| Formula | Space group | Case | Method | Remark | Result |
|---|---|---|---|---|---|
| strontium palladium antimonide SrPdSb | P-6m2, #187 | (11-20)-oriented surface, film thickness 11.3 Å | r²SCAN | - | density of states within about 0.2 eV of the Fermi level 0.589 states/eV per atom |
| CaCu2As2 | P-3m1 | (11-20) surface, 6.0 Å film | HSE06 | - | density of states within about 0.2 eV of the Fermi level 0.470 states/eV per atom |
| palladium fluoride PdF3 | P321, #150 | (10-10)-oriented surface, film thickness 10.9 Å | LDA | - | density of states within about 0.2 eV of the Fermi level 0.744 states/eV per atom |
| Pd-Cu compound PdCu4 | C2/m, #12 | - | r2SCAN+rVV10 | - | density of states within about 0.2 eV of the Fermi level 0.301 states/eV per atom |
| Zr2CuZn6 | P-3m1 | - | r²SCAN | - | density of states within about 0.2 eV of the Fermi level 0.531 states/eV per atom |
| As1 La1 N1 Ru1 | P4/nmm, #129 | - | BLYP | - | density of states within about 0.2 eV of the Fermi level 0.388 states/eV per atom |
| BaAsF | C2/m | - | r2SCAN+rVV10 | - | density of states within about 0.2 eV of the Fermi level 0.103 states/eV per atom |
| TaNb4Mn5 | P4/mmm | - | WC | - | density of states within about 0.2 eV of the Fermi level 0.328 states/eV per atom |
| strontium nickel silicide SrNi2Si | Pmmn, #59 | (100)-oriented surface, film thickness 7.9 Å | r²SCAN | doubtful | density of states within about 0.2 eV of the Fermi level 0.478 states/eV per atom |
| Ge1 S1 Y1 (101) | P4/nmm, #129 | film thickness 17.2 Å | HSE06 | doubtful | density of states within about 0.2 eV of the Fermi level 0.221 states/eV per atom |
| Y-Ti-Al compound YTi2Al4 | I4/mmm, #139 | (100)-oriented surface, film thickness 10.3 Å | rMS-RPBEl | - | density of states within about 0.2 eV of the Fermi level 1.015 states/eV per atom |
| HfTiSi | P4/nmm | (100) surface, 11.2 Å film | HSEsol+SOC | - | density of states within about 0.2 eV of the Fermi level 0.791 states/eV per atom |
| Co-Pt-Ni compound Co2Pt2Ni5 | C2/m, #12 | (001)-oriented surface, film thickness 10.8 Å | HISS | - | density of states within about 0.2 eV of the Fermi level 0.192 states/eV per atom; spin polarisation near the Fermi level -11.16 %; largest spin moment on one atom 2.518 μB |
| Ta-Nb compound Ta2Nb5 | - | (0001) film, ~13 Å thick ({111} of the parent cubic lattice), outermost Ta replaced by V | PBEsol | - | density of states within about 0.2 eV of the Fermi level 1.199 states/eV per atom; spin polarisation near the Fermi level 1.81 %; largest spin moment on one atom 0.201 μB |
| Pt-Ag compound PtAg | R-3m, #166 | (10-11)-oriented surface, film thickness 7.2 Å | r²SCAN | - | density of states within about 0.2 eV of the Fermi level 0.980 states/eV per atom |
| copper indium antimonide Cu2In2Sb | C2/m, #12 | (100)-oriented surface, film thickness 4.3 Å | PBEsol | - | density of states within about 0.2 eV of the Fermi level 0.771 states/eV per atom |
| Ta2SnSe4 | Imm2 | (100) surface, 8.5 Å film | TM | - | density of states within about 0.2 eV of the Fermi level 0.422 states/eV per atom |
| FeB-type TiB (110) | - | film thickness 8.1 Å | HSE06 | - | density of states within about 0.2 eV of the Fermi level 0.293 states/eV per atom |
| Ti-Ir compound TiIr2 | Cmmm, #65 | - | HSE06 | - | density of states within about 0.2 eV of the Fermi level 0.416 states/eV per atom |
| Y-Ni-Sn compound YNiSn | P-62m, #189 | - | HSE06 | - | density of states within about 0.2 eV of the Fermi level 0.287 states/eV per atom |
| Ge1 La1 N1 Pd1 (100) | P4/nmm, #129 | film thickness 3.9 Å | r²SCAN | doubtful | density of states within about 0.2 eV of the Fermi level 0.344 states/eV per atom |
| Fe-Cu-Al compound FeCuAl | P4/nmm, #129 | (100)-oriented surface, film thickness 4.4 Å | SCAN+rVV10 | - | density of states within about 0.2 eV of the Fermi level 0.537 states/eV per atom; spin polarisation near the Fermi level -32.16 %; largest spin moment on one atom 3.006 μB |
| Hg-Cd compound HgCd2 | I4/mmm, #139 | (001)-oriented surface, film thickness 4.3 Å | LDA | - | density of states within about 0.2 eV of the Fermi level 0.489 states/eV per atom |
| Ti-Ta-Ru-Cu compound Ti2Ta2Ru3Cu | R3m, #160 | - | PBEsol | - | density of states within about 0.2 eV of the Fermi level 0.633 states/eV per atom; shear modulus (Hill average) 55.34 GPa; Young's modulus (Hill average) 153.8 GPa; elastic constant C11 328.7 GPa; elastic constant C12 197.5 GPa; elastic constant C13 173.4 GPa |
| Ti-Ta-Al compound TiTaAl | P63/mmc, #194 | (10-10)-oriented surface, film thickness 7.9 Å | r2SCAN+rVV10 | - | density of states within about 0.2 eV of the Fermi level 0.832 states/eV per atom |
| Mg-In-Ga compound Mg3In2Ga | - | (010) film, ~14 Å slab cut parallel to {110} of the tetragonal parent structure, with Al occupying the outermost Ga sites | r²SCAN | doubtful | density of states within about 0.2 eV of the Fermi level 0.398 states/eV per atom |
| Sc2NiAg | P4/mmm | (110) surface, 9.0 Å film | BEEF-vdW | - | density of states within about 0.2 eV of the Fermi level 0.932 states/eV per atom |
| W-Ru-Pt compound W2RuPt | I4/mmm, #139 | (100)-oriented surface, film thickness 5.8 Å | HSE06 | - | density of states within about 0.2 eV of the Fermi level 0.700 states/eV per atom |
| Sc-Rh-Ga compound Sc2RhGa3 | P63/mmc, #194 | (10-10)-oriented surface, film thickness 13.6 Å | r2SCAN+rVV10 | - | density of states within about 0.2 eV of the Fermi level 0.497 states/eV per atom |
| calcium manganese germanide CaMn4Ge6 | I-42m, #121 | (100)-oriented surface, film thickness 9.5 Å | PBEsol | - | density of states within about 0.2 eV of the Fermi level 0.708 states/eV per atom; spin polarisation near the Fermi level -14.55 %; largest spin moment on one atom 3.298 μB |
| Ca-Rh compound Ca2Rh | I4/mcm, #140 | (101)-oriented surface, film thickness 11.5 Å | r²SCAN | - | density of states within about 0.2 eV of the Fermi level 0.586 states/eV per atom |
| Ag-Cu compound Ag2Cu5 | I4/mmm, #139 | (001)-oriented surface, film thickness 11.9 Å | HSE06 | - | density of states within about 0.2 eV of the Fermi level 0.220 states/eV per atom |